compound & symmetry & method & result \\
\hline
MgZn3STe2Se & Pmm2 & MGGAC & directionally averaged hole effective mass (harmonic mean) 0.432 m_0 \\
Hf4Au4In3Ga & P-43m & GGA-PBEsol & directionally averaged hole effective mass (harmonic mean) 0.544 m_0; modulus of rigidity (Hill average) 57.71 GPa; modulus of elasticity (Hill average) 150.6 GPa; max. Γ phonon freq. (computed cell) 185.3 1/cm; E_mix (ref. HfAuIn and HfAuGa, both F-43m) 7.641 meV atom⁻¹; Poisson's ratio (Voigt–Reuss–Hill average) 0.305 \\